## inverse trirutile Cr2WO6 (P42/mnm), temperature: 900
Boltzmann equation in r2SCAN+U results
remark: without scattering by spins
Tr(κph)/3 at 900 K from the phonon Boltzmann equation at the r2SCAN+U level: 7.47 W/mK
r2SCAN+U BTE phonon thermal conductivity κph in the direction of poorest heat conduction at 900 K: 7.26 W/mK
κ_lat anisotropy ratio (max/min) at 900 K from BTE calculations using r2SCAN with a Hubbard U correction: 1.09